- monoclinic HfO2 (P2_1/c), pair made of a Ti-on-Hf substitution and an interstitial N atom (Ti(Hf)–N(i)), total magnetic moment 0 μB for q = -1 and 1 μB for q = -2, metastable configuration at q = -2: HSE06 (remark: one charge is never the lowest (negative U)) (-/2-) CTL above the VBM 4.21 eV, (-/2-) CTL below the CBM 1.51 eV